Computed values

Crystal  Symmetry  System  Functional  Remark  Result
BiLa$_{2}$N  P4/nmm  r2SCAN-relaxed structure  r2SCAN meta-GGA  without dispersion, so weakly bound layers or chains may lie too far apart; its Fermi surface is small, so slight doping could change this greatly; it has a gap, or nearly one, in some functional, so may be no metal  resistivity–mean free path product for transport along a, constant-λ approximation 440 ×10⁻¹⁶ Ω m²; (ρ₀λ)_c, constant mean free path 386 ×10⁻¹⁶ Ω m²; ρ·λ (constant-MFP model, with ρ taken as 3/Tr σ) 420 ×10⁻¹⁶ Ω m²
AlB2-type B$_{2}$Mg  -  -  GGA-PBEsol  not checked against measurements; the phonons aren't converged  resistivity–mean free path product for transport along a, constant-λ approximation 8.35 ×10⁻¹⁶ Ω m²; (ρ₀λ)_c, constant mean free path 10.4 ×10⁻¹⁶ Ω m²; ρλ averaged over directions at constant λ 8.95 ×10⁻¹⁶ Ω m²
SnP  I4mm  -  RPBE  not checked against measurements  resistivity–mean free path product for transport along a, constant-λ approximation 9.15 ×10⁻¹⁶ Ω m²; (ρ₀λ)_c, constant mean free path 81.6 ×10⁻¹⁶ Ω m²; ρλ averaged over directions at constant λ 13.0 ×10⁻¹⁶ Ω m²
Heusler InLuPd$_{2}$  -  r2SCAN-relaxed structure  r2SCAN with spin–orbit coupling  -  ρλ at constant λ 10.2 ×10⁻¹⁶ Ω m²
hcp Re  P63/mmc  -  TASK  not checked against measurements; the lattice has imaginary phonons at 295 K in one or more functionals  resistivity–mean free path product for transport along a, constant-λ approximation 7.23 ×10⁻¹⁶ Ω m²; (ρ₀λ)_c, constant mean free path 4.53 ×10⁻¹⁶ Ω m²; ρλ averaged over directions at constant λ 6.03 ×10⁻¹⁶ Ω m²
MgCu2-type BaPd$_{2}$  -  r2SCAN-relaxed structure  LAK  -  ρλ at constant λ 58.8 ×10⁻¹⁶ Ω m²
Pd$_{2}$Si$_{2}$Y  I4/mmm  -  TASK  not checked against measurements  resistivity–mean free path product for transport along a, constant-λ approximation 15.0 ×10⁻¹⁶ Ω m²; (ρ₀λ)_c, constant mean free path 7.60 ×10⁻¹⁶ Ω m²; ρλ averaged over directions at constant λ 11.3 ×10⁻¹⁶ Ω m²
face-centered cubic Ir  -  r2SCAN-relaxed structure  HSE06 hybrid DFT  -  ρλ at constant λ 3.91 ×10⁻¹⁶ Ω m²
AlSn$_{3}$Zr$_{5}$  P6$_{3}$/mcm  r2SCAN-relaxed structure  r2SCAN with spin–orbit coupling  -  resistivity–mean free path product for transport along a, constant-λ approximation 38.3 ×10⁻¹⁶ Ω m²; (ρ₀λ)_c, constant mean free path 12.5 ×10⁻¹⁶ Ω m²; ρ·λ (constant-MFP model, with ρ taken as 3/Tr σ) 22.7 ×10⁻¹⁶ Ω m²
ScAu  Pm-3m  r2SCAN structure  HSE06 hybrid DFT  the lattice has imaginary phonons at 295 K in one or more functionals  ρλ at constant λ 9.27 ×10⁻¹⁶ Ω m²
Rh$_{2}$Si  Pnma  r2SCAN cell and atomic positions, with c > a > b  GGA-PBEsol  -  resistivity–mean free path product for transport along a, constant-λ approximation 14.7 ×10⁻¹⁶ Ω m²; product of bulk resistivity and electron mean free path for current along b, with constant mean free path 15.8 ×10⁻¹⁶ Ω m²; (ρ₀λ)_c, constant mean free path 11.3 ×10⁻¹⁶ Ω m²; ρ·λ (constant-MFP model, with ρ taken as 3/Tr σ) 13.6 ×10⁻¹⁶ Ω m²
kingstonite (Rh3S4)  C2/m  r2SCAN structure, axes c < a < b  HSE06 hybrid DFT  -  ρ·λ (constant-MFP model, with ρ taken as 3/Tr σ) 76.2 ×10⁻¹⁶ Ω m²
Pd15P2  R-3  r2SCAN structure  GGA-PBEsol  -  resistivity–mean free path product for transport along a, constant-λ approximation 21.3 ×10⁻¹⁶ Ω m²; (ρ₀λ)_c, constant mean free path 22.3 ×10⁻¹⁶ Ω m²; ρ·λ (constant-MFP model, with ρ taken as 3/Tr σ) 21.6 ×10⁻¹⁶ Ω m²
HfRuP  P-62m  r2SCAN structure  r2SCAN meta-GGA  -  resistivity–mean free path product for transport along a, constant-λ approximation 33.0 ×10⁻¹⁶ Ω m²; (ρ₀λ)_c, constant mean free path 7.85 ×10⁻¹⁶ Ω m²; ρ·λ (constant-MFP model, with ρ taken as 3/Tr σ) 16.0 ×10⁻¹⁶ Ω m²
Au$_{7}$Ge$_{2}$K$_{4}$  R$\bar{3}$m  r2SCAN-relaxed structure  r2SCAN meta-GGA  -  resistivity–mean free path product for transport along a, constant-λ approximation 55.4 ×10⁻¹⁶ Ω m²; (ρ₀λ)_c, constant mean free path 29.0 ×10⁻¹⁶ Ω m²; ρ·λ (constant-MFP model, with ρ taken as 3/Tr σ) 42.5 ×10⁻¹⁶ Ω m²
SrAuCd  Pnma  r2SCAN structure, axes b < a < c  r2SCAN meta-GGA  -  resistivity–mean free path product for transport along a, constant-λ approximation 21.6 ×10⁻¹⁶ Ω m²; product of bulk resistivity and electron mean free path for current along b, with constant mean free path 14.7 ×10⁻¹⁶ Ω m²; (ρ₀λ)_c, constant mean free path 21.9 ×10⁻¹⁶ Ω m²; ρ·λ (constant-MFP model, with ρ taken as 3/Tr σ) 18.8 ×10⁻¹⁶ Ω m²